Calculated properties

LDA run on La4Os (001) (space group I4_1/amd) finished: specific surface energy = 0.83 J/m2
r2SCAN run on V4Cd2C3 (0001) (space group P-3m1) finished: specific surface energy = 0.54 J/m2
r2SCAN run on Os3Te2Se6 (space group R-3) finished: calculated band-gap energy = 0.00 eV
RPBE run on Ag7MnO12 (111) (space group F-43m), slab: large (remark: relaxed again to a volume 9% larger than its try's) finished: energy of adsorption of OH (GGA-RPBE) = 1.23 eV, energy of adsorption of OOH (GGA-RPBE) = 4.04 eV, ΔE_OH* − ΔE_OOH* calculated with RPBE = -2.81 eV
RPBE run on Cu4Pd12Se3S4 (321) (space group I-43m) finished: adsorption energy of atomic hydrogen at the GGA-RPBE level = -0.14 eV
HSE06 run on BeGaB3O7 (space group C2/m) finished: formation energy per atom = -2.44 eV atom⁻¹
r²SCANh run on KNbO2 (space group P6_3/mmc) finished: calculated direct band gap = 2.27 eV, crystal density = 5.43 g/cm^3
r2SCAN run on RhIr8 (space group I4/mmm) finished: B_0 = 369 GPa